formula, system, method, remark, "change in the cell's outward dipole (at the transition state, from the surface before the step) [e Å]", Hirshfeld charge of the reacting Si atom (at the transition state) [e], Hirshfeld charge of the reacting Ge atom (at the transition state) [e], Hirshfeld charge of the reacting F atom (at the transition state) [e], "change in the cell's outward dipole (with the products adsorbed, from the surface before the step) [e Å]"
"bare (100) surface of Si0.5Ge0.5, p(2×2) reconstructed with tilted dimers", "etch step (*Ge)(*GeF)(*Si)SiF → (*Ge)(*Si)SiF2 + *Ge (F moving from its neighbour; once the site has reacted with 1 F2), cell area 1.22 nm²", r²SCAN+rVV10, one random arrangement of the alloy, 0.11, 0.22, 0.15, -0.21, 0.20